Computed values

- Y-Ni-Ir compound Y6NiIr (space group Pmc2_1): r²SCAN density of states at the Fermi energy including spin-orbit interaction 1.05 per eV per atom, cohesion energy calculated with SO coupling 4.82 eV atom⁻¹
- BaCuAuGe2 (barium copper gold germanide) (space group I-4m2): r²SCAN density of states at the Fermi energy including spin-orbit interaction 0.35 per eV per atom
- Ta-W-Mo compound TaWMo (space group Fmm2): r²SCAN density of states at the Fermi energy including spin-orbit interaction 0.44 per eV per atom
- Ba2AgZn3Sb4 (space group P-4m2): r2SCAN+rVV10 density of states at the Fermi energy including spin-orbit interaction 0.24 per eV per atom
- Rh-Ir-Pt compound Rh4IrPt4 (space group I4/mmm): r²SCAN density of states at the Fermi energy including spin-orbit interaction 1.52 per eV per atom, cohesion energy calculated with SO coupling 5.33 eV atom⁻¹
- Nb-W-Mo compound NbW5Mo2 (space group I4/mmm): r²SCAN density of states at the Fermi energy including spin-orbit interaction 0.40 per eV per atom
- SrPt3As (strontium platinum arsenide) (space group P4mm): r²SCAN density of states at the Fermi energy including spin-orbit interaction 0.61 per eV per atom
- Sr-Ir-Zn compound Sr3Ir4Zn4 (space group I-43m): r²SCAN density of states at the Fermi energy including spin-orbit interaction 0.09 per eV per atom
- Tl2PbNi2O6 (space group C2/m): r2SCAN+U density of states at the Fermi energy including spin-orbit interaction 0.27 per eV per atom
- YPtSi (space group P-6m2): r²SCAN density of states at the Fermi energy including spin-orbit interaction 0.65 per eV per atom, cohesion energy calculated with SO coupling 5.87 eV atom⁻¹
- Fe2IrGe (iron iridium germanide) (space group F-43m): r²SCAN density of states at the Fermi energy including spin-orbit interaction 0.51 per eV per atom
- Fr2AgBr4 (francium silver bromide) (space group I4/mmm): r2SCAN+rVV10 density of states at the Fermi energy including spin-orbit interaction 0.47 per eV per atom